Simulation summary

- NbPt4Se8Te2 (space group P3m1), +1.6% biaxial strain in the (0001) plane: HSE06+D3(BJ) calculated band gap 0.0 eV
- CdSnZn2Te4 (space group I-4): CAM-B3LYP calculated smallest direct gap 4.150 eV
- HP1-SiS₂, -3.6% uniaxial deformation along [001]: rev-vdW-DF2 mean electron effective mass 0.60 electron masses
- L10 NiFe, +3% uniaxial deformation along [100]: MACE-MPA-0 (machine-learned potential) (remark: not the ground state) energy relative to the unstrained cell 7.169 meV/atom, uniaxial stress, positive in tension 6.329 GPa
- PbMgSSe (space group R3̄m, rhombohedral): PET-MAD-S 1.6 (machine-learned potential) lowest optical phonon at the zone centre (negative if imaginary) 43.84 cm⁻¹
- Mg₄Ag₂Au₄InHg (space group P2/m, monoclinic): r²SCAN+rVV10+SOC (remark: doubtful: it includes the strain energy of another functional's geometry) formation energy -0.4 eV per atom
- K2CaTa2O7 (space group I4/mmm): DD-RSH-CAM calculated smallest direct gap 5.812 eV
- Zr2WGe2 (space group P4/mbm): HSE density of states within about 0.2 eV of the Fermi level 0.217 states/eV per atom, elastic constant C11 -61.83 GPa, elastic constant C12 513.0 GPa, elastic constant C13 108.1 GPa, elastic constant C33 258.5 GPa, elastic constant C44 134.0 GPa
- CaY₂O₄ (space group Fd3̄m, cubic): TPSS calculated smallest direct gap 4.540 eV
- Rh₇Co (space group Fm3̄m, cubic): WC (remark: not the ground state) density of states within about 0.2 eV of the Fermi level 1.371 states/eV per atom, spin polarisation near the Fermi level 5.51 %, largest spin moment on one atom 1.848 μB
- Mo₄Al₃ (space group Fmmm, orthorhombic): vdW-DF2 density of states within about 0.2 eV of the Fermi level 0.569 states/eV per atom
- RuCoPbO6 (space group P312), -2.25% uniaxial strain along [0001], other dimensions held: r²SCAN mean distance to the nearest neighbour 1.923 Å, shortest distance from Ru to its first shell of neighbours 1.913 Å, longest distance from Ru to its first shell of neighbours 1.913 Å
- Pd20AgAu3 (space group I4/mmm), +0.8% uniaxial strain along [110]: EAM (force field) volume 15 Å³ per atom
- HfTiNi₂Si₂ (space group R3m, rhombohedral), biaxially strained by -1.5% in the (0001) plane: PBEsol+DMFT largest lasting moment of a d shell in the paramagnet 0.059 μB, largest instantaneous moment of a d shell 1.603 μB
- Na₂LaYSe₄ (space group P2/m, monoclinic): TPSSh calculated band gap 2.7 eV
- LaPdIn₂Si (space group I4mm, tetragonal): r²SCAN density 7.418 g/cm³, mean distance to the nearest neighbour 2.657 Å, lattice constant a 4.439 Å, lattice constant c 11.43 Å, mean distance from the In site to its 4 nearest neighbours 2.797 Å